Computed values

With hybrid DFT (HSE06), we obtain for Ge₃TeSe₂ (Cm) a calculated energy gap of 0.63 eV. With DFT (r2SCAN), we obtain for Ti₃Pd₂ (P4/mmm) a calculated energy gap of 0.00 eV. Calculations on double perovskite Sr2AlTaO6 (Fm-3m) with G0W0 with spin-orbit coupling yield a calculated energy gap of 5.86 eV. With r2SCAN+rVV10, we obtain for Bi3SbS6 (Pmc21) a calculated energy gap of 1.46 eV.